DFT results

1. zinc-blende aluminum nitride, temperature: 300, grain: 20: Boltzmann equation in PET-MAD, on a structure that the potential relaxed and DFT didn't relative coherence contribution to the lattice thermal conductivity at 300 K (BTE, machine-learned potential) 0.64 %, 4ph share of the total scattering rate of heat-carrying phonons at 300 K (phonon BTE with an ML potential) 2.4 %, phonon mean free path at which the normalized cumulative κ_L reaches 0.5 (BTE with an MLFF, T = 300 K) 151.5 nm, a-axis lattice thermal conductivity at 300 K (BTE, machine-learned potential) 289.11 W/m-K, κ_L along b at 300 K (BTE, MLIP) 289.11 W/m-K, c-axis phonon thermal conductivity κ_ph at T = 300 K (Boltzmann transport equation, MLFF) 289.11 W/m-K [observed: AlN (P63mc): thermal conductivity 260 W/(m K) (substrate ceramic); AlN (phase not stated): thermal conductivity 266 W/(m K) (ceramic, 293 K, sintered 96 h at 1900 C with Y2O3, grain boundary phase eliminated, 0.04 wt% O, laser flash)]
2. rhombohedral LiBi2VO6 (R3): DD-r2SCANH with spin-orbit coupling calculated electronic band gap 3.02 eV
3. BiAsO3 (P-1): r²SCAN electronic dielectric constant 5.09
4. orthorhombic Al2HfO5 (Cmcm): r²SCAN ΔE_f -3.42 eV per atom
5. Ba4ScCrW2O12 (R-3m): SCAN volume 13.2 A^3/atom
6. rhombohedral Na4CaBi2 (R-3m): HSE06+D3 calculated direct band gap 0.65 eV, crystallographic density D_x 4.75 g/cm^3, E_hull (compound itself excluded from the hull) 44 meV/atom
7. hexagonal CsB2C12 (P6/m): r2SCAN, quasi-harmonic to first order direction-averaged linear expansion coefficient α_L(300 K) computed with the r2SCAN functional 9.3 ppm/°C, average linear thermal expansion coefficient from 300 to 1000 K calculated with r2SCAN 10.5 ppm/°C, r2SCAN-calculated mean Grüneisen constant at 300 K 0.66, thermal pressure coefficient αK_T at 300 K calculated with r²SCAN 0.70 MPa/K
8. rhombohedral CaCu2SnGeTe4 (R3m): r²SCAN electronic dielectric constant 20.51